Calculated properties

Within RPBE on rescaled r2SCAN geometries, interstitial Ar in TiAl (P4/mmm) (under 1 bar of Ar, if no compound forms) (remark: not checked against measurements; run without spin, though r2SCAN would give the crystal moments) is found to have a log₁₀ ceq (dissolved Ar atoms per host atom, T = 100 °C) of -123.5, a log₁₀ ceq (dissolved Ar atoms per host atom, T = 400 °C) of -71.6 and a log₁₀ ceq (dissolved Ar atoms per host atom, T = 800 °C) of -47.5.
Interstitial Ar in Mo3Si (Pm-3n) (under 1 bar of Ar, if no compound forms) was studied in PBEsol on rescaled r2SCAN geometries (remark: not checked against measurements; the small cell strains the interstitial, raising its energy), where its log₁₀ ceq (dissolved Ar atoms per host atom, T = 100 °C) equals -183.9, its log₁₀ ceq (dissolved Ar atoms per host atom, T = 400 °C) equals -105.1 and its log₁₀ ceq (dissolved Ar atoms per host atom, T = 800 °C) equals -68.6.